Compound & Space group & Theory & Reflectance at 450 nm [%] & Reflectance at 550 nm [%] & Reflectance at 633 nm [%] & Reflectance at 650 nm [%] \\
\hline
tetragonal AlIn2Pt9 & P4/mmm & r²SCAN & 63 & 67 & 62 & 61 \\